Computed values

When Hf3Se4 (space group C2/m, no. 12) is calculated with GGA-PBEsol, the V/N is 21 Å³/atom.